Simulation summary

La₄O (#221), -1.6% biaxial strain in the (110) plane by r2SCAN (remark: without LO-TO splitting) → ω_max(Γ) 276 1/cm